DFT results

monoclinic ordered IrPTe₀.₅S₀.₅ (P2₁)
functional: r²SCAN0
formation energy referenced to the P213 phases of IrPTe and IrPS: 97.87 meV atom⁻¹